NaCa3Sn8P8 (R-3m) was studied in r²SCAN, where its formation enthalpy equals -0.53 eV per atom.
Within r²SCAN, Th3CO4 (R-3m) is found to have a shear modulus G of 87 GPa and a Young's modulus (Y) of 226 GPa.
Within HSE, AgAl(CO3)(OH)2 (Imma) is found to have a calculated minimum direct energy gap of 4.46 eV and a calculated band gap with SOC of 4.42 eV.
La3Zn3HfTaO12 (Ia-3) was studied in HSE, where its calculated minimum direct energy gap equals 5.53 eV.
The (110) surface plane of CsOsO4 (Pbcn) was studied in r2SCAN+rVV10 (remark: perhaps lowered by a distortion), where its surface energy equals 0.19 J/m^2.
In2Ga3AlAs6 (P1) was studied in the study of doping limits (r2SCAN+rVV10, against HSE06's band edges), where its p-type Fermi level limit above Ev equals -0.78 eV and its n-type doping limit below the conduction band minimum equals -0.40 eV.
The (20-3) surface of ZnNiP2S6 (Cc) was studied in r2SCAN+rVV10, where its surface energy equals 0.39 J/m^2.
Within r²SCAN, Rb3W2O8 (C2/m) (remark: the magnetic order is undecided) is found to have a largest site-resolved magnetic moment of 0.43 μ_B and a magnetization of 0.05 T.
Within r²SCAN, Re3RuC2 (Pmn21) is found to have a magnetic moment per atom of 0.00 μB/atom.
ZrWCo4 (F-43m) was studied in r²SCAN, where its magnetic moment per atom equals 1.12 μB/atom.
Ba4AgGa5Se12 (P-4) was studied in r2SCAN+rVV10, where its magnetic moment per atom equals 0.00 μB/atom.
Sn2NF (Pccm) was studied in r2SCAN+rVV10, where its atomic volume equals 18.8 Å^3/atom.
Within r²SCAN, PbMg(BO3)2 (R-3) is found to have a bulk elastic modulus of 137 GPa.
Within r2SCAN+rVV10, without spin-orbit coupling, over all directions, Mg9Zn2O10(OH)F (P21/m) is found to have an electron effective mass m* of 0.39 m0.
Within r²SCAN, RbHfAsSe (P21/m) is found to have a magnetic moment per atom of 0.00 μB/atom.
Within r²SCAN, chalcopyrite CuInTe2 is found to have an electronic dielectric permittivity εel (r2SCAN meta-GGA) of 11.76. Measurements on CuInTe2 (I-42d) find an electronic permittivity of 9.2 (298 K).
Within r2SCAN+rVV10, KLa4Ti12Bi18 (Cmmm) (remark: the magnetic order is undecided) is found to have a largest site-resolved magnetic moment of 0.08 μ_B, a magnetization of 0.01 T and an absolute value of the spin polarization at EF of 1 %.
CaAl2S4 (Fddd) was studied in r2SCAN+U ΔSCF, scaled to measurement, where its estimated lowest 4f→5d absorption energy of Ce³⁺ equals 3.00 eV.
Within r2SCAN+rVV10, Bi2Mn(TeO6)(SeO4)2 (P-31c) is found to have a bulk elastic modulus of 59 GPa.
Cs16K2Ti4O17 (P-1) was studied in HSE, where its calculated band gap equals 2.25 eV.
Within HSE, C12F10 (Fdd2) is found to have a calculated band gap of 4.93 eV.
Within r²SCAN, ordered Sr0.25Ca0.75TiO3 (Pm) is found to have a density ρ of 4.31 g/cm3, a decomposition energy ΔEd (compound minus competing phases) of 10 meV/atom and an E_coh per atom of 6.48 eV per atom.
Y2Pt5Ga4 (P-3m1) (temperature: 1200) was studied in PET-MAD corrected by r2SCAN, where its thermal expansion anisotropy (α_max − α_min along the cell axes) from 300 K to 1200 K in MD with a DFT-corrected potential equals 6.3 ×10⁻⁶ K⁻¹.
MgAl2C2 (P42/nmc) was studied in HSEsol, where its calculated band gap equals 2.61 eV.
Within r²SCAN, D03 FeCo3 is found to have a density ρ of 8.64 g/cm3, a decomposition energy ΔEd (compound minus competing phases) of 29 meV/atom, an E_coh per atom of 4.79 eV per atom and an electronic DOS g(EF) of 0.89 per eV per atom.
Ti4GeN2 (Cmcm) was studied in r²SCAN, where its bulk elastic modulus equals 201 GPa.
SnSbSe2S2 (P-3m1) was studied in r2SCAN+rVV10, where its density ρ equals 5.15 g/cm3, its decomposition energy ΔEd (compound minus competing phases) equals 70 meV/atom, its E_coh per atom equals 3.28 eV per atom and its electronic DOS g(EF) equals 0.26 per eV per atom.
Within r2SCAN+rVV10, Au7GeTcSb7F48 (P1) (remark: the magnetic order is undecided) is found to have a magnetic moment per atom of 0.08 μB/atom.
Within HSE, BeThSiO5 (P21/c) is found to have a calculated minimum direct energy gap of 6.61 eV.
Within r2SCAN+rVV10, InGa3Se5 (P1) is found to have a bulk elastic modulus of 25 GPa.
Ti4Sb2S11 (P-1) was studied in r2SCAN+rVV10, where its shear modulus G equals 16 GPa and its Young's modulus (Y) equals 40 GPa.
ZnBeS2 (Pmn21) was studied in HSE, where its calculated band gap equals 3.90 eV.